Calculated properties

formula & space group & system & theory & result \\
\hline
Cu4Hg2SiGeS4Se4 & P1 & -2.4% biaxial strain in the (010) plane, other dimensions held & PBEsol & average in-plane stress (tensile positive) -4.559 GPa \\
L12 TiRh₃ & - & (110) biaxial strain, ε = +1.2% & MVS & average vF 3.928 10⁵ m/s \\
YAgO₃ & R3̄c, No. 167 & in the unit cell of YCuO₃ & r2SCAN & reflectance R at λ = 589 nm 59.17 %; RI at 589 nm 0.884; 589 nm extinction coefficient 2.261; RI at 193 nm 2.011; 193 nm extinction coefficient 0.359 \\
Lu₂ZnNi₂ & Immm, No. 71 & ε_[100] = -4.5%, uniaxial & HSE06 & calculated Eg 0.0 eV \\